Computed values

With r2SCAN, we obtain for BaIrZn$_3$ in Imma a magnetic moment of 0.00 μ_B/atom.